Q: What does hybrid DFT (HSE06) give for neutral antisite aluminum on the indium sublattice (site 2 of 6) in In3AlNP3 in Cm (cell size N_atoms = 48)?
A: The calculated gap between filled and empty levels is 0.000 eV.

Q: What does vdW-DF-cx give for Ba9LaAu4Bi2 in C2/m (distant dopant pair)?
A: The calculated gap between filled and empty levels is 0.000 eV.

Task: estimate the hybrid DFT (HSE06) result for a bismuth-on-tellurium substitution in PtPdTe2Se2 in P21/c (1 out of 8).
Answer: calculated gap between filled and empty levels 0.000 eV

Q: What does PBEsol+D3(BJ) give for In3Ga5TeSe7 in P3m1?
A: The calculated gap between filled and empty levels is 0.000 eV.

Q: What does DFT (LDA) give for Bi substituting for Te (site 7 of 8) in Hg10SSeTe8 in P1 (1 in 16) (remark: doubtful: the moment doesn't fit the electron count, so bands are partly filled on this k-mesh)?
A: The calculated gap between filled and empty levels is 0.000 eV.

Q: What does MGGAC give for a neutral vacancy on the barium sublattice in Ba2GeTe2F2 in P-4m2 (cell size N_atoms = 28)?
A: The calculated gap between filled and empty levels is 0.157 eV.

Q: What does HSEsol give for a neutral Ge vacancy (site 6 of 8) in Ti2PtPdGe2 in Pm (48-atom cell)?
A: The calculated gap between filled and empty levels is 0.187 eV.

Task: estimate the DD-RSH-CAM result for a silicon-on-nitrogen substitution (6-fold site) in ZnHfN2 in P3m1 (1 out of 18).
Answer: calculated gap between filled and empty levels 1.128 eV, net spin moment of the cell 1 μB and largest spin moment on one atom 0.234 μB

Q: What does r²SCAN+D3(BJ) give for a potassium-on-molybdenum substitution in 2H-MoS2 in P63/mmc (1 out of 8)?
A: The calculated gap between filled and empty levels is 0.000 eV.

Q: What does DFT (r2SCAN) give for Sr6Cd4GeP7 in P1 (middle pair)?
A: The calculated gap between filled and empty levels is 0.000 eV.

Task: estimate the SG4 result for an indium-on-tin substitution (next to 2 Ge and 2 Si) in Sn2GeSi9 in P1 (1 out of 4).
Answer: calculated gap between filled and empty levels 0.000 eV

Q: What does DSH give for a cadmium-on-vanadium substitution in Zn3V2O8 in Cmce (1 out of 4)?
A: The calculated gap between filled and empty levels is 2.825 eV, the net spin moment of the cell is 3 μB and the largest spin moment on one atom is 0.866 μB.

Task: estimate the SG4 result for a neutral P interstitial in Ga4P3Sb in P3m1 (32-atom cell).
Answer: calculated gap between filled and empty levels 0.000 eV

Task: estimate the DFT (r2SCAN) result for Ag substituting for Fe in epsilon-FeSi in P213 (1 in 32).
Answer: calculated gap between filled and empty levels 0.000 eV

Task: estimate the DD-RSH-CAM result for a neutral hydrogen self-interstitial in BaP2O4H4 in Ccce (cell size N_atoms = 44).
Answer: calculated gap between filled and empty levels 4.085 eV, net spin moment of the cell 1 μB and largest spin moment on one atom 0.106 μB

Q: What does DFT (LDA) give for neutral antisite tellurium on the cobalt sublattice in CoGeTe in Pbca (cell size N_atoms = 24)?
A: The calculated gap between filled and empty levels is 0.000 eV.

Task: estimate the LAK result for a neutral vacancy on the silicon sublattice (site 3 of 5) in SiGe in Imm2 (cell size N_atoms = 32).
Answer: calculated gap between filled and empty levels 0.000 eV

Q: What does hybrid DFT (HSE06) give for In substituting for Sr in SrAl4O7 in C2/c (1 in 4)?
A: The calculated gap between filled and empty levels is 1.152 eV, the net spin moment of the cell is 1 μB and the largest spin moment on one atom is 0.334 μB.

Q: What does AK13 give for a germanium-on-zinc substitution in stannite Cu2ZnSiTe4 (1 out of 4)?
A: The calculated gap between filled and empty levels is 0.097 eV.

Q: What does DFT (LDA) give for Ga2PSb in P1?
A: The calculated gap between filled and empty levels is 0.000 eV.

Q: What does hybrid DFT (HSE06) give for Hg substituting for Na in NaLiZnTe2 in P3m1 (1 in 9)?
A: The calculated gap between filled and empty levels is 0.363 eV.

Q: What does DFT (r2SCAN) give for a neutral vacancy on the selenium sublattice (site 6 of 6) in a sheet of PdCo2Ta4Se12 (cell size N_atoms = 38)?
A: The calculated gap between filled and empty levels is 0.024 eV.

Task: estimate the PBE0 result for a cobalt-on-silicon substitution in Ba3SiO5 in I4/mcm (1 out of 4).
Answer: calculated gap between filled and empty levels 2.992 eV, net spin moment of the cell 5 μB and largest spin moment on one atom 3.152 μB

Task: estimate the PBE0 result for a neutral Se-on-W antisite (next to 2 S and 4 Se) in W3MoS3Se5 in Pm (24-atom cell).
Answer: calculated gap between filled and empty levels 0.721 eV